r²SCAN+rVV10 gives the reaction Cl* + Hf(NEtMe)4 → NEtMe* + HfCl(NEtMe)3 (Hf(NEtMe)4 = tetrakis(ethylmethylamido)hafnium) on chlorinated (-111) face of monoclinic-phase HfO2 with 2.3 singly coordinated and 6.9 bridging Cl ligands per nm² (A = 1.31 nm² per cell) (remark: includes the strain of a crowded layer) a N-Hf distance of the bond formed in the reaction, in the product geometry of 2.08 Å.